DFT results

Compound  Space group  System  Theory  Result
Ga4Al3NAs6  R3m  -  r2SCAN meta-GGA  density 4.657 g/cm³; mean distance to the nearest neighbour 2.340 Å; lattice constant a 3.897 Å; lattice constant c 66.98 Å; mean distance from the As site to its 4 nearest neighbours 2.422 Å
K2TaBr6  Fm-3m  +1.5% biaxial strain in the (001) plane  r2SCAN meta-GGA  density 4.216 g/cm³; mean distance to the nearest neighbour 2.814 Å; shortest distance from Ta to its first shell of neighbours 2.552 Å; longest distance from Ta to its first shell of neighbours 2.567 Å; strain normal to the (001) plane -1.710 %
Ag3AsO3  R3c  -  r2SCAN meta-GGA  density 7.467 g/cm³; mean distance to the nearest neighbour 1.978 Å; lattice constant a 8.066 Å; lattice constant c 10.57 Å; mean distance from the O site to its 4 nearest neighbours 2.215 Å
La2W2C3  C2/m  -  r2SCAN meta-GGA  density 9.233 g/cm³; mean distance to the nearest neighbour 2.224 Å; lattice constant a 11.63 Å; lattice constant b 4.119 Å; lattice constant c 5.611 Å; β of the conventional cell 114.2 °
KLaZrSnO6  P-42c  -  r2SCAN meta-GGA  density 5.912 g/cm³; mean distance to the nearest neighbour 2.178 Å; lattice constant a 5.708 Å; lattice constant c 8.344 Å
FePdAl2  P4/mmm  -  DFT (PBEsol)  density 7.106 g/cm³; mean distance to the nearest neighbour 2.500 Å; lattice constant a 2.931 Å; lattice constant c 5.880 Å; mean distance from the Pd site to its 14 nearest neighbours 2.762 Å
Nb5WCo4  P4/mmm  -  DFT (PBEsol)  density 10.24 g/cm³; mean distance to the nearest neighbour 2.646 Å; lattice constant a 3.179 Å; lattice constant c 14.19 Å; mean distance from the Co site to its 8 nearest neighbours 2.640 Å
Fe2Pt2Ni3  Cmmm  -  r2SCAN meta-GGA  density 12.73 g/cm³; mean distance to the nearest neighbour 2.449 Å; lattice constant a 3.861 Å; lattice constant b 17.51 Å; lattice constant c 2.617 Å; mean distance from the Fe site to its 11 nearest neighbours 2.596 Å
Au6InGe  Cmmm  -  r2SCAN meta-GGA  density 15.40 g/cm³; mean distance to the nearest neighbour 2.809 Å
CrPb2  P6_222  -  r2SCAN meta-GGA  density 9.929 g/cm³; mean distance to the nearest neighbour 3.215 Å; lattice constant a 5.629 Å; lattice constant c 8.527 Å; mean distance from the Pb site to its 10 nearest neighbours 3.262 Å
Zr2CuGa3  R-3m  -  r2SCAN meta-GGA  density 7.678 g/cm³; mean distance to the nearest neighbour 2.708 Å; lattice constant a 5.239 Å; lattice constant c 12.42 Å; mean distance from the Cu site to its 6 nearest neighbours 2.564 Å
HfPd6Sn  P4/mmm  -  DFT (PBEsol)  density 12.45 g/cm³; mean distance to the nearest neighbour 2.787 Å; lattice constant a 3.965 Å; lattice constant c 7.935 Å; mean distance from the Pd site to its 12 nearest neighbours 2.804 Å